Computed values

| Formula | Space group | System | Functional | Remark | ΔE vs. lowest-energy terrace site [eV] |
|---|---|---|---|---|---|
| Cu | Fm3̄m, cubic | Cl atom adsorption on the (100) surface, unreconstructed vicinal (9 1̄ 1) surface, steps along [011], terrace width 11.4 Å, one Cl per 7.6 Å of step length, Cl at a step site, bound to 2 step-edge and 2 terrace Cu atoms | DFT-PBEsol | not checked against measurements | -0.05 |